Compound  Space group  System  Method  Remark  Result
Hf3GeO8  No. 25  -  DFT-PBE  doubtful  harmonic average of the effective mass of holes over crystal directions 2.262 m0
K2Ge2Br3I3  Cm  -  DFT-PBEsol  -  harmonic average of the effective mass of holes over crystal directions 0.072 m0
Sr2TiSnO6  No. 25  -  DFT-PBE  doubtful  harmonic average of the effective mass of holes over crystal directions 1.172 m0
TiSiC2  No. 160  (0001) biaxial strain, ε∥ = +2%, ε⊥ = 0  WC  -  harmonic average of the effective mass of holes over crystal directions 1.363 m0
Al3B5N8  No. 25  under 2 GPa pressure  GLLB-SC  doubtful  harmonic average of the effective mass of holes over crystal directions 1.090 m0
MnSbS3  No. 148  -0.8% (0001) biaxial strain  r2SCAN+rVV10  -  harmonic average of the effective mass of holes over crystal directions 1.291 m0; highest spin moment of any atom 2.981 μB
LaYNb2O8  No. 3  (100) biaxial strain, ε∥ = +1.5%, ε⊥ = 0  DFT-PBEsol  -  harmonic average of the effective mass of holes over crystal directions 1.907 m0; ΔE vs. the undeformed cell 5.258 meV atom⁻¹; average in-plane stress (σxx + σyy)/2 (tensile > 0) 4.695 GPa
Ge5S2Se3  R-3m  on the lattice of Sn5S2Se3  DFT-PBE  doubtful  harmonic average of the effective mass of holes over crystal directions 0.130 m0
Ga3Se2S  No. 8  -  PBE+D3(BJ)  -  harmonic average of the effective mass of holes over crystal directions 0.270 m0
GeZrO3  No. 87  under 0.5 GPa pressure  DFT-PBEsol  -  harmonic average of the effective mass of holes over crystal directions 1.470 m0
Ti2Ni2AlSb  No. 160  +0.8% (0001) biaxial strain  DFT-PBEsol  -  harmonic average of the effective mass of holes over crystal directions 0.875 m0; ΔE vs. the undeformed cell 1.513 meV atom⁻¹; average in-plane stress (σxx + σyy)/2 (tensile > 0) 2.104 GPa
h-BN  P63/mmc  -1% uniaxial strain along [11-20]  rev-vdW-DF2  doubtful  harmonic average of the effective mass of holes over crystal directions 0.935 m0
Ti3GeO8  No. 156  +2% (11-20) biaxial strain  GFN1-xTB (tight binding)  -  harmonic average of the effective mass of holes over crystal directions 2.344 m0; ΔE vs. the undeformed cell 4.966 meV atom⁻¹; average in-plane stress (σxx + σyy)/2 (tensile > 0) 1.958 GPa
TiHfO4  No. 65  -1.6% (001) biaxial strain  GLLB-SC  -  harmonic average of the effective mass of holes over crystal directions 2.069 m0
Sn3GeSi2N8  No. 6  +1% (001) biaxial strain  DFT-PBE  doubtful  harmonic average of the effective mass of holes over crystal directions 2.022 m0
Na6CdI8  No. 225  -  DFT-PBEsol  doubtful  harmonic average of the effective mass of holes over crystal directions 1.351 m0
Zr6HfGeO16  No. 5  -  DFT-PBEsol  -  harmonic average of the effective mass of holes over crystal directions 2.132 m0
Hf3TiO8  No. 71  +1.5% (001) biaxial strain  DFT-PBEsol  -  harmonic average of the effective mass of holes over crystal directions 1.961 m0; average in-plane stress (σxx + σyy)/2 (tensile > 0) 8.498 GPa
Al4Se3S  No. 156  -  PBEsol+D3  -  harmonic average of the effective mass of holes over crystal directions 0.435 m0
ScGaP2  P3m1  -  rSCAN  -  harmonic average of the effective mass of holes over crystal directions 0.347 m0
CrFeO3  No. 155  -  DFT-PBE  doubtful  harmonic average of the effective mass of holes over crystal directions 2.797 m0
CdZnS2  No. 156  same cell size and shape as CdZnSe2  TPSS  -  harmonic average of the effective mass of holes over crystal directions 0.400 m0
CaBi2SnO6  No. 148  +0.75% (0001) biaxial strain  DFT-PBE  doubtful  harmonic average of the effective mass of holes over crystal directions 4.489 m0
InGa4N5  R3m  +3% biaxial strain in the (0001) plane  DFT-PBEsol  -  harmonic average of the effective mass of holes over crystal directions 0.356 m0; ΔE vs. the undeformed cell 23.35 meV atom⁻¹; average in-plane stress (σxx + σyy)/2 (tensile > 0) 9.624 GPa